Simulation summary

Mg2Cd6Se4Te3S in Cm | DFT (PBEsol) | average bond length from Te to its 4 closest atoms 2.760 Å | average bond length from S to its 4 closest atoms 2.535 Å